Calculated properties

r2SCAN predicts that carbon on the nitrogen sublattice at a threading edge dislocation with b = 1/3⟨11-20⟩ in AlN (aluminum nitride) (P63mc, hexagonal) (Burgers vector 1/3⟨11-20⟩, line along [0001], glide plane (1-100), core structure: 4 ring, one defect per 10.0 Å of line) has a shortest bond length of C at the dislocation core in the -1 charge state of 2.08 Å, a Löwdin charge on C at the dislocation core in charge state -1 of -1.06 e, a distance from the dislocation core center to the most stable site, q = -1 of 0.3 Å and an excess Voronoi volume of its most stable site in the clean dislocation core, for charge state -1 of 16.3 %.